Calculations on Al replacing Zn adjacent to Cu replacing Zn in wurtzite ZnO (C1 geometry, q = 0) with PBEsol at r²SCAN's lattice (remark: the structure may be metastable in r2SCAN) yield an interatomic distance d_Al–O from the defect Al, averaged over 4 adjacent O atoms of 1.798 Å.
With r²SCAN, we obtain for Al replacing Y adjacent to a missing O atom in cubic Y2O3 [Ia-3] (C1 geometry, q = +2) (remark: the structure may be metastable in r2SCAN) an interatomic distance d_Al–O from the defect Al, averaged over 4 adjacent O atoms of 1.834 Å and a net integrated spin magnetization of 0 Bohr magnetons.
With r²SCAN, we obtain for Al on Si's site next to Si on Hf's site in HfSiO4 [I41/amd] (charge -2, C1 symmetry) an interatomic distance d_Al–O from the defect Al, averaged over 4 adjacent O atoms of 1.731 Å and a net integrated spin magnetization of 1 Bohr magnetons.